First-principles data

| Formula | Space group | Case | Method | Remark | Result |
|---|---|---|---|---|---|
| CsCr3S3 | P63/m | - | r²SCAN | - | calculated band gap 1.0 eV |
| Bi2Zn3Te6 | P31m | - | r2SCAN+D4 | - | density 6.53 g/cm³; energy above competing phases 70 meV/atom |
| Cs2Sn5Xe3S10 | C2/m | - | r²SCAN | - | calculated band gap 0.2 eV |
| MnZrBr6 | R-3 | - | a learned potential, on a structure that the potential relaxed and DFT didn't | - | volume by a learned potential, on a structure that it relaxed and DFT didn't 27.87 Å³ per atom; formation energy by a learned potential, on a structure that it relaxed and DFT didn't -1.414 eV per atom; energy above rivals by a learned potential, on a structure that it relaxed and DFT didn't 53 meV per atom |
| Na3NCl6 | C2/m | - | r²SCAN | - | density 2.03 g/cm³; cohesive energy 2.83 eV/atom |
| ZnTiN2 | Pna21 | - | GGA-PBE | - | calculated least direct gap 2.73 eV |
| KU2Se6 | Immm | - | r²SCAN | the magnetic order is undecided | largest atomic moment 2.02 μB; magnetisation 0.19 T; size of the spin polarisation at Fermi level 25 %; lead of parallel spins over the best other order 0.0 meV per magnetic atom |
| RbYW2O8 | P4/nnc | - | an optimally tuned hybrid with spin-orbit coupling | - | calculated band gap 7.1 eV |
| NaThO(BO3) | P-6m2 | - | r²SCAN | - | formation energy -3.1 eV/atom |
| NaTl2GaF6 | Fm-3m | - | HSE06 | - | calculated least direct gap 5.53 eV |
| TlBaLaCuO5 | P4mm | - | r²SCAN | - | magnetic moment 0.0 μB/atom |
| TaWSe4 | Pm | - | r2SCAN+rVV10 | - | volume 21 Å³/atom |
| NbBr2Cl2 | P-1 | - | HSE06 | - | calculated band gap 1.3 eV |
| GdTaB3 | P21/m | - | GGA-PBE | - | formation energy -0.7 eV/atom |
| ZrPd3 | P63/mmc | - | r²SCAN | - | formation energy -0.8 eV/atom |
| cubic CuZrF6 | Fm-3m | - | r²SCAN | - | density 3.44 g/cm³; energy above competing phases 52 meV/atom; cohesive energy 5.02 eV/atom |
| Ti2Al5Si | P-4m2 | - | GGA-PBE | - | calculated band gap 0.0 eV |
| CeAu4Bi | P63mc | - | r²SCAN | the magnetic order is undecided | largest atomic moment 1.05 μB; magnetisation 0.00 T; size of the spin polarisation at Fermi level 0.0 %; lead of parallel spins over the best other order 0.0 meV per magnetic atom |
| MoF3 | Pnma | - | HSE06 | - | magnetic moment 0.0 μB/atom |
| α-Mn3O4 | - | - | a study of an altermagnet's splitting in HSE06 (with r2SCAN+U+rVV10's k-mesh correction) | from a coarse k-mesh | mean altermagnetic splitting in HSE06 0.037 eV |
| Cd2SiO4 | Fddd | - | r2SCAN+rVV10 | - | magnetic moment 0.0 μB/atom |
| ZnPtO3 | R-3 | - | HSE06 | - | magnetic moment 0.0 μB/atom |
| K4PbO3 | P-1 | metal: K | r²SCAN | - | reduction limit against K 0.10 V; capacity for K of the first step of reduction 195 mAh/g; oxidation limit against K 1.01 V; capacity for K of the first step of oxidation 43 mAh/g |
| Cs2AuBr | R-3m | - | G0W0 with spin-orbit coupling | - | calculated band gap 5.1 eV |